DFT results

## Ni7PdSi8(-111) surface (P-1)
RPBE results
energy of nitrogen adsorption with the revised Perdew–Burke–Ernzerhof (RPBE) functional: -0.13 eV

## Ti6In2O(001) surface (C2/m)
RPBE results
energy of nitrogen adsorption with the revised Perdew–Burke–Ernzerhof (RPBE) functional: -2.82 eV

## Dy3Ni4Si4(121) surface (Immm)
RPBE results
energy of nitrogen adsorption with the revised Perdew–Burke–Ernzerhof (RPBE) functional: -0.94 eV

## MnPtAl(0001) surface (P63/mmc), slab: large
RPBE results
energy of nitrogen adsorption with the revised Perdew–Burke–Ernzerhof (RPBE) functional: 0.18 eV
energy of oxygen adsorption with the revised Perdew–Burke–Ernzerhof (RPBE) functional: 0.53 eV
DFT-RPBE ΔΔE_ads(N − O): -0.35 eV

## CoNiSi(210) surface (Pnma)
RPBE results
energy of nitrogen adsorption with the revised Perdew–Burke–Ernzerhof (RPBE) functional: 0.28 eV

## SrPt2As2(30-2) surface (P21/c)
RPBE results
energy of nitrogen adsorption with the revised Perdew–Burke–Ernzerhof (RPBE) functional: 1.14 eV

## ZnInGeAs3 (Cm)
RPBE results
energy of nitrogen adsorption with the revised Perdew–Burke–Ernzerhof (RPBE) functional: 1.76 eV

## CaIn2 (P63/mmc), (10-12) surface
RPBE results
energy of nitrogen adsorption with the revised Perdew–Burke–Ernzerhof (RPBE) functional: 0.62 eV

## Ce3P2Te(10-12) surface (P-3m1)
RPBE results
energy of nitrogen adsorption with the revised Perdew–Burke–Ernzerhof (RPBE) functional: -0.27 eV

## Ba9In4(100) surface (I4/m)
RPBE results
remark: relaxed again to a volume 10% larger than its try's
energy of nitrogen adsorption with the revised Perdew–Burke–Ernzerhof (RPBE) functional: -0.67 eV

## CrB-type CaSi(010) surface (Cmcm)
RPBE results
energy of nitrogen adsorption with the revised Perdew–Burke–Ernzerhof (RPBE) functional: -0.43 eV

## Hf3ZrO (Cm)
RPBE results
energy of nitrogen adsorption with the revised Perdew–Burke–Ernzerhof (RPBE) functional: -2.92 eV

## BaAuZn2Ge(103) surface (I4mm)
RPBE results
energy of nitrogen adsorption with the revised Perdew–Burke–Ernzerhof (RPBE) functional: 0.81 eV

## CoNi6Al(112) surface (P4/mmm)
RPBE results
energy of nitrogen adsorption with the revised Perdew–Burke–Ernzerhof (RPBE) functional: -0.05 eV

## ZrTa2N(001) surface (P4/nmm)
RPBE results
energy of nitrogen adsorption with the revised Perdew–Burke–Ernzerhof (RPBE) functional: 0.95 eV

## TiTa2Nb2 (C2/m)
RPBE results
energy of nitrogen adsorption with the revised Perdew–Burke–Ernzerhof (RPBE) functional: -2.84 eV

## TaW3 (Immm)
RPBE results
energy of nitrogen adsorption with the revised Perdew–Burke–Ernzerhof (RPBE) functional: -1.72 eV

## Zr2Te3 (R-3), (2-1-13) surface
RPBE results
energy of nitrogen adsorption with the revised Perdew–Burke–Ernzerhof (RPBE) functional: -0.86 eV

## Ti8CN7(100) surface (Fm-3m)
RPBE results
energy of nitrogen adsorption with the revised Perdew–Burke–Ernzerhof (RPBE) functional: 0.04 eV

## Pt3Au7 (C2/m)
RPBE results
energy of nitrogen adsorption with the revised Perdew–Burke–Ernzerhof (RPBE) functional: 1.14 eV

## fluorite-type CoSi2(111) surface
RPBE results
energy of nitrogen adsorption with the revised Perdew–Burke–Ernzerhof (RPBE) functional: 0.75 eV

## FeCo5(131) surface (Cmmm)
RPBE results
energy of nitrogen adsorption with the revised Perdew–Burke–Ernzerhof (RPBE) functional: -0.34 eV

## Sc12ZrAl3(10-11) surface (P-6m2)
RPBE results
energy of nitrogen adsorption with the revised Perdew–Burke–Ernzerhof (RPBE) functional: -3.32 eV